First-principles data

With rSCAN, we obtain for a freestanding sheet of ordered BiAsSe$_{0.5}$Te$_{2.5}$ (remark: doubtful) an EA of 4.26 eV.